Calculated properties

Task: estimate the BEEF-vdW result for AgIn2Ga in Cm (on the lattice of AgIn2Sn).
Answer: density of states within about 0.2 eV of the Fermi level 0.447 states/eV per atom and mean Fermi velocity 9.009 10⁵ m/s